Within HSE06 on r2SCAN geometries, an O atom (neighbours Ga at 1.88 Å (which has 4 O), Ga at 1.96 Å (4 O), In at 2.16 Å (6 O), In at 2.44 Å (4 O); 4.36 Å from the defect) at an O vacancy holding one H (charge 0; as H on metal; the missing O was bonded to 1 Ga and 2 Zn; nearest metals Ga at 1.7 Å, Zn at 2.1 Å, In at 2.6 Å, Zn at 3.0 Å and Zn at 3.4 Å) in amorphous InGaZnO4 (remark: a learned potential made the glass; this form is never the stable one in HSE06) is found to have a net s spin on the atom (in its PAW sphere) of 0.010 electrons and a net p spin on the atom (in its PAW sphere) of 0.051 electrons.
An H atom (neighbours Zn at 1.71 Å (which has 4 O), Zn at 1.86 Å (3 O); nearest O at 2.41 and 2.43 Å) with the most spin in its sphere at interstitial H (charge 0; as H on metal; nearest metals Zn at 1.7 Å, Zn at 1.9 Å, Zn at 2.7 Å, In at 2.8 Å and Zn at 2.8 Å) in amorphous In-Ga-Zn-O (In:Ga:Zn = 1:3:2) was studied in r2SCAN (remark: a learned potential made the glass; this form is never the stable one in HSE06), where its net s spin on the atom (in its PAW sphere) equals 0.206 electrons.
Within r2SCAN, an In atom (neighbours O at 2.16, 2.19, 2.22, 2.22, 2.25 and 2.31 Å; nearest metal Zn at 3.33 Å; 5.82 Å from the defect) at an O vacancy (charge +1; the missing O was bonded to 4 In; nearest metals In at 1.9 Å, In at 2.2 Å, In at 2.7 Å, In at 2.7 Å and Zn at 3.1 Å) in a-InZnO (In:Zn = 1:1) (remark: a learned potential made the glass; it may ionize in a larger cell; this form is never the stable one in HSE06) is found to have a net s spin on the atom (in its PAW sphere) of 0.003 electrons, a net p spin on the atom (in its PAW sphere) of 0.001 electrons and a net d spin on the atom (in its PAW sphere) of 0.000 electrons.
Within HSE06 on r2SCAN geometries, a Ga atom (neighbours O at 1.81, 1.85, 1.87 and 1.89 Å; nearest metal Ga at 3.10 Å; 4.29 Å from the defect) at an O vacancy (charge +1; the missing O was bonded to 4 Ga; nearest metals Ga at 1.9 Å, Ga at 2.1 Å, Ga at 2.4 Å, Ga at 2.4 Å and Ga at 3.2 Å) in amorphous In-Ga oxide (In:Ga = 1:5) (remark: a learned potential made the glass; this form is never the stable one in HSE06) is found to have a net s spin on the atom (in its PAW sphere) of 0.005 electrons, a net p spin on the atom (in its PAW sphere) of 0.004 electrons and a net d spin on the atom (in its PAW sphere) of 0.001 electrons.
An In atom (neighbours O at 2.03, 2.06, 2.10 and 2.16 Å; nearest metal Ga at 3.19 Å; 4.99 Å from the defect) at an O vacancy (charge +1; the missing O was bonded to 1 In and 2 Ga; nearest metals In at 1.9 Å, Ga at 1.9 Å, Ga at 2.3 Å, Ga at 3.1 Å and Ga at 3.7 Å) in amorphous In-Ga oxide (In:Ga = 1:2) was studied in LAK on r2SCAN geometries (remark: a learned potential made the glass; this form is never the stable one in HSE06), where its net s spin on the atom (in its PAW sphere) equals 0.003 electrons, its net p spin on the atom (in its PAW sphere) equals 0.003 electrons and its net d spin on the atom (in its PAW sphere) equals 0.001 electrons.
Within LAK on r2SCAN geometries, an In atom (neighbours O at 2.05, 2.07, 2.15 and 2.18 Å; nearest metal In at 3.14 Å; 5.0 Å from the defect) at an O vacancy holding one H (charge 0; as H on metal; the missing O was bonded to 1 In and 2 Zn; nearest metals Zn at 1.8 Å, Zn at 2.0 Å, In at 2.1 Å, In at 3.2 Å and Zn at 3.3 Å) in a-InZnO (In:Zn = 1:2) (remark: a learned potential made the glass; it may ionize in a larger cell; this form is never the stable one in HSE06) is found to have a net s spin on the atom (in its PAW sphere) of 0.048 electrons, a net p spin on the atom (in its PAW sphere) of 0.044 electrons and a net d spin on the atom (in its PAW sphere) of 0.014 electrons.
Within r2SCAN, an In atom (neighbours O at 2.11, 2.17, 2.17, 2.18, 2.29 and 2.32 Å; nearest metal Zn at 3.25 Å; 5.1 Å from the defect) at an O vacancy (charge +1; the missing O was bonded to 3 In and 1 Zn; nearest metals In at 1.9 Å, In at 2.1 Å, In at 2.7 Å, Zn at 2.7 Å and In at 3.6 Å) in amorphous In-Ga-Zn-O (In:Ga:Zn = 5:1:3) (remark: a learned potential made the glass; it may ionize in a larger cell; this form is never the stable one in HSE06) is found to have a net s spin on the atom (in its PAW sphere) of 0.003 electrons, a net p spin on the atom (in its PAW sphere) of 0.001 electrons and a net d spin on the atom (in its PAW sphere) of 0.001 electrons.
Within LAK on r2SCAN geometries, a Zn atom (neighbours O at 1.91, 1.95 and 2.02 Å; nearest metal Zn at 2.66 Å; 2.32 Å from the defect) at an O vacancy (charge +1; the missing O was bonded to 1 In and 3 Zn; nearest metals Zn at 1.3 Å, Zn at 1.7 Å, Zn at 2.3 Å, In at 2.6 Å and Zn at 3.3 Å) in a-InZnO (In:Zn = 1:5) (remark: a learned potential made the glass; it may ionize in a larger cell; this form is never the stable one in HSE06) is found to have a net s spin on the atom (in its PAW sphere) of 0.001 electrons, a net p spin on the atom (in its PAW sphere) of 0.000 electrons and a net d spin on the atom (in its PAW sphere) of 0.006 electrons.
An In atom (neighbours O at 2.15, 2.18, 2.19, 2.23, 2.23 and 2.32 Å; nearest metal Zn at 3.15 Å; 3.06 Å from the defect) at interstitial H (charge 0; as H on metal; nearest metals Zn at 2.0 Å, In at 2.2 Å, Zn at 2.6 Å, In at 2.8 Å and In at 3.1 Å) in amorphous In-Ga-Zn-O (In:Ga:Zn = 4:1:1) was studied in LAK on r2SCAN geometries (remark: a learned potential made the glass; the structure isn't a minimum in HSE06; this form is never the stable one in HSE06), where its net s spin on the atom (in its PAW sphere) equals -0.001 electrons, its net p spin on the atom (in its PAW sphere) equals -0.002 electrons and its net d spin on the atom (in its PAW sphere) equals 0.000 electrons.
Within r2SCAN, an O atom (neighbours Ga at 1.86 Å (which has 4 O), Ga at 1.86 Å (3 O), Zn at 2.00 Å (4 O); 2.9 Å from the defect) at an O vacancy (charge +1; the missing O was bonded to 2 Ga and 1 Zn; nearest metals Ga at 1.7 Å, Ga at 1.9 Å, Zn at 2.6 Å, Zn at 2.8 Å and Ga at 3.3 Å) in amorphous Ga-Zn oxide (Ga:Zn = 1:1) (remark: a learned potential made the glass; it may ionize in a larger cell; this form is never the stable one in HSE06) is found to have a net s spin on the atom (in its PAW sphere) of 0.009 electrons and a net p spin on the atom (in its PAW sphere) of 0.070 electrons.
Within LAK on r2SCAN geometries, an O atom (neighbours Ga at 1.91 Å (which has 3 O), Zn at 1.94 Å (4 O), Zn at 1.99 Å (4 O), In at 2.31 Å (6 O); 2.91 Å from the defect) at an O vacancy (charge +1; the missing O was bonded to 2 In and 1 Ga; nearest metals Ga at 1.9 Å, In at 2.2 Å, In at 2.3 Å, Zn at 2.9 Å and In at 3.7 Å) in amorphous In-Ga-Zn-O (In:Ga:Zn = 1:2:1) (remark: a learned potential made the glass; this form is never the stable one in HSE06) is found to have a net s spin on the atom (in its PAW sphere) of 0.006 electrons and a net p spin on the atom (in its PAW sphere) of 0.057 electrons.
Within r2SCAN, a Zn atom (neighbours O at 1.91, 1.93, 2.02 and 2.32 Å; nearest metal Zn at 3.11 Å; 4.58 Å from the defect) at an O vacancy (charge +1; the missing O was bonded to 2 Ga and 1 Zn; nearest metals Ga at 1.6 Å, Ga at 2.0 Å, Zn at 2.3 Å, Zn at 3.5 Å and Ga at 3.6 Å) in amorphous In-Ga-Zn-O (In:Ga:Zn = 1:1:2) (remark: a learned potential made the glass; this form is never the stable one in HSE06) is found to have a net s spin on the atom (in its PAW sphere) of 0.002 electrons, a net p spin on the atom (in its PAW sphere) of 0.003 electrons and a net d spin on the atom (in its PAW sphere) of 0.002 electrons.
Within HSE06 on r2SCAN geometries, an O atom (neighbours Ga at 1.86 Å (which has 3 O), Ga at 1.93 Å (5 O), Ga at 1.95 Å (6 O); 2.8 Å from the defect) at an O vacancy holding one H (charge 0; as H on metal; the missing O was bonded to 3 Ga; nearest metals Ga at 1.7 Å, Ga at 1.8 Å, Ga at 1.9 Å, Ga at 3.3 Å and Ga at 3.3 Å) in amorphous Ga2O3 (remark: a learned potential made the glass; this form is never the stable one in HSE06) is found to have a net s spin on the atom (in its PAW sphere) of 0.008 electrons and a net p spin on the atom (in its PAW sphere) of 0.067 electrons.
Within r2SCAN, a Ga atom (neighbours O at 1.86, 1.93, 1.98 and 1.99 Å; nearest metal Ga at 2.83 Å; 1.75 Å from the defect) with the most spin in its sphere at an O vacancy (charge +1; the missing O was bonded to 1 Ga and 2 Zn; nearest metals Ga at 1.8 Å, Zn at 2.1 Å, Zn at 2.3 Å, Zn at 3.2 Å and Ga at 3.4 Å) in a-GaZnO (Ga:Zn = 1:2) (remark: a learned potential made the glass; it may ionize in a larger cell; this form is never the stable one in HSE06) is found to have a net s spin on the atom (in its PAW sphere) of 0.077 electrons, a net p spin on the atom (in its PAW sphere) of 0.056 electrons and a net d spin on the atom (in its PAW sphere) of 0.008 electrons.